Task: estimate the r2SCAN meta-GGA result for L12 HfAl₃.
Answer: elastic shear modulus 71 GPa and elastic modulus 177 GPa